We ran PBEsol+D3(BJ) on a sheet of MoSTe (uniaxial ε = +2% along the shortest lattice translation) (remark: doubtful) and found that its VBM depth below vacuum is 5.93 eV.
We ran MS2 on a sheet of PtSe₂ and found that its VBM depth below vacuum is 5.82 eV.
When a sheet of GeS (under an in-plane biaxial strain of -1%) is calculated with GGA-PBE, the VBM depth below vacuum is 4.93 eV.
When a sheet of ordered W₀.₅Mo₀.₅Te₂ (under an in-plane biaxial strain of +2.4%) is calculated with PBE+rVV10L, the VBM depth below vacuum is 4.93 eV.